Simulation summary

With TASK, we obtain for an As dangling bond (backed by two Ga and one As) with added F near the interface of Al2O3 on As-terminated GaAs(001) (1.2 Å into the GaAs from interface 2, the lower As-terminated (001) face of GaAs against Al2O3) (remark: one site in one model; a lower structure may be missing; the passivant doesn't stay bonded at the defect; the defect moves or rebonds away from this site; its depth differs with its charge; the same calculation in HSE06 missed its lab check) a transition level above valence band of GaAs (0/-2) of 0.15 eV.

With DD-PBE0 on HSE06 geometries, we obtain for the Al–N complex (Al<sub>Zr</sub>–N<sub>O</sub>) in m-zirconium dioxide (charge +1, spin 1/2, on the O site with 3 Zr at a mean 2.09 Å, about C1 symmetry, nucleus: O with 3 Zr at 2.11 to 2.23 Å and 1 Al at 2.41 Å, 2.7 Å from the atom with the most spin) (remark: this charge is never the stable one) an isotropic ¹⁷O hyperfine coupling a of -6.54 MHz, an axial ¹⁷O hyperfine coupling b (A∥ = a + 2b) of -3.93 MHz, a quadrupole coupling eQVzz/h of ¹⁷O of -0.45 MHz and a net spin on the atom (in its Voronoi cell) of 0.022 electrons.

Calculations on a free-standing fluorite (Fm-3m) CeO<sub>2</sub>(111) slab with 5 cation layers (with 3 × (O replaced by 2 F) on each face per 51 Å² cell) with r²SCAN+rVV10 (remark: not checked against measurements) yield a mean bond length of O bound to 4 cations (at the surface) of 2.37 Å and a mean Bader charge of O bound to 4 cations (at the surface) of -1.14 e.

With PBEsol (partly with r²SCAN force constants) + T-matrix, we obtain for a F-for-As substitution in zincblende indium(III) arsenide (No. 216) (charge +2, F relaxed off the site) (remark: not checked against measurements; the defect's scattering is probably a little low; a charged defect's resonance can depend on the cell's size; the host's gap nearly or wholly closes in this functional; rough, as a distortion around the defect is nearly unstable) a lowest resonant phonon-scattering frequency (sharp or broad, from the scattering phase shifts) of 1.2 THz.

With r²SCAN+rVV10, we obtain for single Y atom on freestanding InSe monolayer with one Se vacancy in the top Se layer (remark: this method missed its lab check; a lower state that displaces an atom of the sheet isn't counted) a binding energy (at its deepest site, against the free atom, positive if bound) of 4.16 eV, an energy relative to bulk Y (at its deepest site) of 0.18 eV and an energy relative to an adatom on the pristine sheet (at its deepest site) of -0.65 eV.

Calculations on Pt2Al3 (P-3m1) with PBEsol on rescaled r²SCAN geometries (remark: not checked against measurements) yield a bulk ballistic conductance per area at 300 K (along [0001]) of 0.330 ×10¹⁵ S/m².

Calculations on the elementary step MoO<sub>2</sub>I<sub>2</sub>* + Al* ⟶ MoO<sub>2</sub>I* + AlI* on Al-precovered Mo(110) at 14.3 Al per nm² (1.12 nm² cell) with harmonic transition-state theory on RPBE//rev-vdW-DF2 (remark: it may split as it lands; only an estimate, as no saddle converged; may be too fast, as any rise to the separated fragments isn't counted) yield a log10 of the forward rate constant in s⁻¹ (200 °C, per site at unit coverages) of 7.2, a log10 of the forward rate constant in s⁻¹ (300 °C, per site at unit coverages) of 8.1 and a log10 of the forward rate constant in s⁻¹ (400 °C, per site at unit coverages) of 8.7.

With r²SCAN+rVV10, we obtain for Fe6/Rh(111) (lowest form found, unreacted with the surface) (remark: this method missed its lab check; the slab's magnetism may be an artefact) a binding energy per atom against isolated adatoms (positive if bound) of 0.28 eV, an energy per atom relative to the bulk metal of 0.33 eV, a binding energy per atom against free atoms (positive if bound) of 4.56 eV, an energy to split into adsorbed clusters of 4 and 2 atoms of 0.70 eV and an energy to split into adsorbed clusters of 3 and 3 atoms of 0.70 eV.